Simulation summary

In-Ga-Zn oxide (amorphous, 3:2:1 metal atomic ratio), O atom (neighbours Ga at 1.85 Å (which has 5 O), In at 2.16 Å (6 O), In at 2.23 Å (6 O)), defect-free, quenched sample 3, 1 eV broadening, energy scale calibrated to ZnO's measured peak by r²SCAN with half a core hole (remark: such values missed their lab check; a learned potential made the glass) -> rising-edge energy at 0.25 Mb in the O K-edge absorption spectrum 531.32 eV, O K-edge XAS intensity-weighted average energy (IWAE, 528–548 eV) 538.56 eV, X-ray absorption peak energy E_p (O K edge, 1st of 3 peaks) 532.8 eV, photon energy of O K-edge absorption peak 2 of 3 537.5 eV, O K-edge XAS peak energy E_peak (3rd of 3) 545.3 eV
GaN(0001) with an Cl to top-Ga ratio of 3:4, one impact of a neutral 25 eV Ar atom, incident along the normal, aimed at a point 0.1 Å from the highest atom, which is Cl, on a line that passes 0.13 Å from Cl 2.1 Å above the top and 0.40 Å from Ga at the top, slab at 0 K by RPBE on r²SCAN geometries (remark: not checked against measurements; one trajectory, not a mean; too near zero to tell its sign) -> energy of the relaxed post-impact slab and all outgoing species at rest, relative to the initial slab plus the isolated projectile -0.03 eV
Ir(111) with a quarter monolayer of O adsorbed at fcc hollows in a (2×2) pattern, C atom (bonded to 3 H and C; one of 2 alike) of intact adsorbed acetylacetone (enol), coverage 0.98 per nm² by PBEsol ΔSCF on r²SCAN+rVV10 geometries (remark: not checked against measurements; a bond of the surface opens) -> core-level C 1s binding-energy shift (relative to C bonded to 3 H and C in gaseous Hacac, a mean over 2 such atoms, after adding the adsorbate-free surface's work function) -1.10 eV
reaction Ni(iPr-amd)2* → Ni(CH3CH(CH3)NC(CH2)NCH(CH3)CH3)(iPr-amd)* + H* on Ni/Si-terminated NiSi(111) precovered with 3.9 Cl per nm², 1.54 nm² cell, iPr-amd: N,N'-diisopropylacetamidinate by rev-vdW-DF2 (remark: the saddle has no imaginary mode on a rigid slab; the surface itself rearranges; the layer rearranges into a higher form than its reference, and a lower one may exist; the search may have missed a lower arrangement of the layer) -> C-H separation at the saddle point for the dissociating bond 2.31 Å, net Bader charge on the adsorbate in the activated complex -2.00 e, change in forward activation energy on including zero-point energy -0.16 eV
reaction Ru(dmbd)(CO)3* → Ru(dmbd)(CO)2* + CO* on Al-terminated RuAl(100) precovered with 1.2 dmbd per nm², 1.61 nm² cell, dmbd: 2,3-dimethylbutadiene by RPBE//rev-vdW-DF2 (remark: the barrier may be far too high, as the path may not begin at the reactant's lowest pose; the saddle has no imaginary mode on a rigid slab; any barrier to entering the layer is left out) -> E_a,app (from the gas-phase reactant) 1.83 eV
InMe3 adsorbed on hydroxylated α-Al2O3(1-102), with 4.1 terminal OH and 4.1 bridging OH per nm², coverage 0.82 per nm², intact by r²SCAN+rVV10 -> sum of the net atomic Bader charges over the adsorbate -0.02 e, shift in the local vacuum level above the surface upon adsorption -0.26 eV
In-Ga-Zn oxide (amorphous, 10:1:1 metal atomic ratio), H atom (of a hydroxyl; nearest O at 0.968 and 2.60 Å; its O has Zn at 2.05 Å (which has 5 O), In at 2.26 Å (6 O), In at 2.27 Å (6 O)) at interstitial H (charge +1; as a hydroxyl; nearest metals Zn at 2.5 Å, In at 2.7 Å, In at 2.8 Å, In at 2.8 Å and In at 3.4 Å) by r2SCAN (remark: such values missed their lab check, which had only other elements; a learned potential made the glass) -> NQCC C_Q for ²H 0.298 MHz, EFG asymmetry parameter η 0.03
reactant complex of the gas-phase reaction HfCp2Cl2 + Si(OSiH3)3 → HfCp2Cl + SiCl(OSiH3)3, doublet; second reactant: a molecular model of an E′ centre, which is a threefold Si with an unpaired electron; surface modeled: silica by PW6B95-D3(BJ)//ωB97X-D3(BJ) (remark: not checked against measurements; strong spin-orbit coupling is left out) -> enthalpy at 298 K with respect to the infinitely separated reactants -54.3 kJ/mol